Simulation summary

intermetallic MgCoGa₂ [P2₁/c] was studied in LDA, where its density of states within about 0.4 eV of the Fermi level equals 0.383 states/eV per atom.
Within r2SCAN+rVV10, Co₆HfZrTiSi₆ [Fmm2] is found to have a density of states within about 0.4 eV of the Fermi level of 0.495 states/eV per atom and an energy of mixing from Co6HfZr2Si6 and Co6HfTi2Si6 in the Fmmm structure of 2.134 meV/atom.
A (100) slab of intermetallic YPt₂In [P2₁/m] (10.5 Å film) was studied in HSE06 (remark: doubtful), where its density of states within about 0.2 eV of the Fermi level equals 0.410 states/eV per atom.
Within r²SCAN, a (110) slab of intermetallic V₂Sn [I4/mmm] (9.1 Å film) is found to have a mean distance to the nearest neighbour of 2.510 Å, a distance between the film's outermost nuclei of 7.635 Å and a shortest distance between two atoms of 2.375 Å.
Ra2TlTaO6 [Fm-3m] was studied in HSEsol, where its calculated widest gap near the Fermi level equals 3.904 eV and its calculated gap between filled and empty levels equals 3.904 eV.
Within HSE06, a (110) slab of intermetallic TiPt₂Cu [P4/mmm] (6.8 Å film) is found to have a work function of 4.86 eV.
A neutral tellurium-on-tin antisite in a sheet of Sn₂TeSe₆ (27-atom cell, from the pure elements) was studied in PBEsol, where its defect formation energy equals 1.11 eV.
Within PBEsol, a (110) slab of intermetallic Ca₄Mg [P4̄2₁c] (19.9 Å film) is found to have a calculated band gap of 0.00 eV.
A (110) slab of cubic lithium sulfide (4.0 Å film) was studied in PBEsol+D3(BJ), where its surface energy equals 0.84 J/m2.
A (112̄0) slab of ordered Ga₀.₇₅Al₀.₂₅P₀.₂₅Sb₀.₇₅ [P3m1] (4.2 Å film) was studied in PBEsol, where its ionization energy equals 5.27 eV.
Within rev-vdW-DF2, TlInCl₆ (thallium indium chloride) [C2] is found to have a mean electron mass of 0.66 m_e.
Within LDA+U, the (11-20) surface of V2SiN2S2 [P-6m2] (7.5 Å film) (remark: doubtful: it includes the strain energy of another functional's geometry) is found to have a surface energy of 1.87 J/m2.
Within HSE06, intermetallic SrMg₂Rh [Cmcm] (remark: doubtful: it includes the strain energy of another functional's geometry) is found to have an energy of formation of -0.39 eV/atom.
A (001) slab of intermetallic Ta₂Al [I4₁/amd] (19.4 Å film) was studied in rev-vdW-DF2, where its density of states within about 0.2 eV of the Fermi level equals 0.572 states/eV per atom.
Within r²SCAN, a (100) film of Ru3CoAl4 (about 8 Å thick ({110} on the underlying cubic axes), with Ni for the outermost Al) (remark: doubtful) is found to have a work function of 4.78 eV.
A (100) slab of intermetallic Y₄ZnGa₃ [Imm2] (9.9 Å film) was studied in PET-OMAD-S (machine-learned potential), where its surface energy equals 1.13 J/m2.